Computed values

transition-state theory on rev-vdW-DF2//r²SCAN+rVV10 predicts that MoCl5 adsorbed on a full inhibitor layer of HCOOH (bound by HCOOH → CHO2* + ½ H2; 7.4 per nm²) on bare W(110) surface (1.48 nm² cell) (remark: not checked against measurements; with estimated vibrations) has an Arrhenius Ea for molecular desorption at 400 °C of 1.54 eV, a log10 of the rate constant for non-dissociative desorption in s⁻¹ at 250 °C of 2.8, a log10 of the rate constant for non-dissociative desorption in s⁻¹ at 400 °C of 6.1 and a log10 of the rate constant for non-dissociative desorption in s⁻¹ at 550 °C of 8.2. ωB97M-V//ωB97X-D3(BJ) predicts that the reactant complex of the gas-phase protolysis Cu(Me-amd) + HCl → CuCl + HMe-amd (singlet; HMe-amd: N,N'-dimethylacetamidine, Me-amd: N,N'-dimethylacetamidinate) (remark: not checked against measurements) has an enthalpy change from the free reactants at 298 K of -54.6 kJ/mol. optB88-vdW//r²SCAN+rVV10 predicts that the reaction MoCl5 → MoCl4* + Cl* at a full inhibitor layer of acetic acid (bound by AcOH → C2H3O* + O* + ½ H2; 3.9 per nm²) on bare Mo(110) (1.54 nm² cell) (remark: not checked against measurements) has a reaction energy from the separated reactants to the adsorbed products of -2.85 eV. detailed balance with unit sticking on RPBE//rev-vdW-DF2 gives AlH2(CH2CHCH2)(ads) on RhAl(110) with Al/Rh termination (remark: the same calculation in rev-vdW-DF2 missed its lab check on binding energies) a log10(k_des/s⁻¹) at 200 °C of -8.8, a log10(k_des/s⁻¹) at 300 °C of -4.5 and a log10(k_des/s⁻¹) at 400 °C of -1.4. HSE06 (partly with r²SCAN force constants) + T-matrix and Boltzmann transport gives substitutional Nb in diamond cubic elemental silicon (No. 227) (charge -1, 2 unpaired electrons, no free-carrier scattering, 1e20 defects/cm³) (remark: the same calculation in r2SCAN missed its lab check on dopants that give free carriers; leaves out scattering by the defect's spin or reorientation; from a small supercell, whose images affect the defect strongly) a lattice contribution to thermal conductivity at room temperature including boundary scattering with Lb = 20 nm of 12.7 W m-1 K-1, a lattice contribution to thermal conductivity at room temperature including boundary scattering with Lb = 100 nm of 23.3 W m-1 K-1 and a lattice contribution to thermal conductivity at room temperature including boundary scattering with Lb = 1000 nm of 35.3 W m-1 K-1. HSE06 on r²SCAN geometries gives a Ga atom (bonded to 4 O; 3.18 Å from the defect) at an O vacancy holding one H (charge -1; as H on metal; the missing O was bonded to 1 In, 1 Ga and 2 Zn; nearest metals Ga at 1.7 Å, Zn at 1.9 Å, In at 2.4 Å, Zn at 2.5 Å and Ga at 3.5 Å) in amorphous InGaZnO4 (cooled at 3 K/ps) (remark: such values missed their lab check; a learned potential made the glass; it may ionize in a larger cell; metals trap two of the electrons, and in HSE06 such forms are almost never as stable as charge +1) a ⁷¹Ga quadrupole coupling constant (C_Q) of 14.4 MHz. r²SCAN ΔSCF on r²SCAN+rVV10 geometries gives an O atom (in C3H2CoNO4; bonded to C; one of 3 alike) of reacted Co(CO)3(NO) (turned into C3HCoNO4 (with H from the slab, on H and Ru)) on Ru(0001)-(1×1)-H with H in all fcc hollows (coverage 0.99 per nm²) (remark: not checked against measurements; other products may be lower) a ΔBE_initial(O 1s) vs. O bonded to C in Co(CO)3(NO)(g), with Φ of the adsorbate-free surface added of 0.40 eV. rev-vdW-DF2 gives the reaction CHCHCHCHCH* → CHCHCCHCH* + H* on Ni-terminated δ-Ni2Si(100) (axes b < a < c) (remark: this method missed its lab check) a forward barrier Ea,fwd, referenced to the adsorbed reactant of 0.86 eV. PBEsol on r²SCAN+rVV10 geometries gives rutile-type TiO2 with 2 substitutional Al on the Ti sublattice and 1 vacancy on the O sublattice per 8-formula-unit cell (lowest arrangement found, stress-free, space group Cm, the ideal rutile cell's axes a ≤ b) (remark: not checked against measurements; a lower form of the rutile cell exists) an average BEC of Al along a of 3.45 e, an average Born dynamical charge of Al along b of 3.45 e, an average c-axis Born charge of aluminum of 3.51 e, an average BEC of Ti along a of 5.19 e, an average Born dynamical charge of Ti along b of 5.19 e and an average c-axis Born charge of titanium of 6.38 e. HSE06-D3(BJ)//r²SCAN+rVV10 predicts that the etch step *HfF5 + *O + HF(g) + H2O(g) → *HfF5-F + *O-H + H2O(g) (HF splitting its H-F bond over HfF5 and O, with H2O as the proton's relay) on amorphous HfO2 with 6.7 F/nm² (at a site where one Hf atom starts bonded to F at 1.89, F at 2.06, F at 2.09, F at 2.15, F at 2.16, O at 1.96 Å, 1.19 nm² cell) (remark: not checked against measurements; a better way to the gas may need less; one patch of a glass that a learned potential made; one site of one small amorphous model; the surface is metastable, as it has a lower form) has a ΔE_des of the gaseous product of 0.99 eV. rev-vdW-DF2 gives free-standing hexagonal BN monolayer with one B atom replaced by Ga a favored charge state with the Fermi energy at the gap centre of 0.00 e. HSE06-D3(BJ)//r²SCAN+rVV10 predicts that the reaction Cu* + Hacnac(g) → Cu vacancy holding 1 H + Cu(acnac)(g) (acnac = 4-iminopent-2-en-2-olate) at a top Cu atom (originally bonded to 1 O) on clean Cu2O(111) (1.24 nm² cell) (remark: r2SCAN+rVV10 missed its lab check on which materials etch; its electronic state is in doubt) has an overall energy of reaction per atom etched of 2.50 eV. r²SCAN-D4/SMD//B3LYP-D4 with 12 explicit outer waters predicts that the aqueous conversion of [Ti(OH)4(H2O)2] and HNO2 into [Ti(NO2)(OH)3(H2O)] with elimination of 2 H2O (ligand, in any protonation state: nitrite) (remark: not checked against measurements, and ωB97M-V/SMD's mean absolute error on binding constants is 1.8 log units) has a log Keq at 25 °C of 5.5. DD-RSH-CAM gives Ta on Sn's site in α-SnO (P4/nmm) (remark: a further charge may be stable; this method missed its lab check) a lowest charge state that is stable of 0.00 e. ωB97M-V//ωB97X-D3(BJ) gives the gas-phase oxidative addition Pt(acac)2 + Si2H6 → Pt(SiH3)2(acac)2 (acac: acetylacetonate) an Eckart-barrier tunneling enhancement factor at the highest saddle point at 100 °C of 1.1, an Eckart-barrier tunneling enhancement factor at the highest saddle point at 200 °C of 1, an Eckart-barrier tunneling enhancement factor at the highest saddle point at 300 °C of 1 and an Eckart-barrier tunneling enhancement factor at the highest saddle point at 400 °C of 1. transition-state theory with Eckart tunneling on PBE0-D3(BJ)//ωB97X-D3(BJ) gives the gas-phase oxidative addition of NH3 to IrCl(CO)2 to form IrH(NH2)Cl(CO)2 (remark: the same calculation in ωB97M-V missed its lab check on rates; may be far slower at low pressure; the pair may be trapped as a complex) a log10 k at 100 °C (high-pressure limit, k in cm³ molecule⁻¹ s⁻¹) of -15.7, a log10 k at 200 °C (high-pressure limit, k in cm³ molecule⁻¹ s⁻¹) of -15.3, a log10 k at 300 °C (high-pressure limit, k in cm³ molecule⁻¹ s⁻¹) of -15.0 and a log10 k at 400 °C (high-pressure limit, k in cm³ molecule⁻¹ s⁻¹) of -14.7.